BCl₃ on an AlN(0001) slab with OH on three out of four top Al atoms and H₂O on the others, undissociated, 1.00 molecules/nm²; r2SCAN+rVV10 (remark: the slab has an unscreened polarization field; the surface is metastable, as it has a lower form; a bond of the surface opens); minimum B-O distance between adsorbate B and surface O: 1.35 Å; shortest donor-H-to-acceptor distance in O-H···Cl hydrogen bonds from the surface: 2.00 Å; maximum adsorption-induced B–Cl bond length change: 0.216 Å